At the r²SCAN + spin-orbit coupling level, holes in the valence band of Ta2La2O7F2 (C2/m) shows a S at carrier concentration 1e+18 cm⁻³ and T = 900 K of 773 uV/K, a S at carrier concentration 1e+19 cm⁻³ and T = 900 K of 575 uV/K, a S at carrier concentration 1e+20 cm⁻³ and T = 900 K of 376 uV/K and a S at carrier concentration 1e+21 cm⁻³ and T = 900 K of 180 uV/K.